Simulation summary

crystal	space group	theory	fully quasi-harmonic average linear thermal expansivity at 300 K using the PBEsol functional [ppm/°C]
cubic Ni₂ZrAl	Fm3̄m, no. 225	PBEsol, fully quasi-harmonic	12.4
Ni2TiAl	Fm-3m	PBEsol, fully quasi-harmonic	11.7
cubic PaAs	Fm3̄m, no. 225	PBEsol, fully quasi-harmonic	6.4
orthorhombic CeRuC₂	Cmcm, no. 63	PBEsol, fully quasi-harmonic	6.5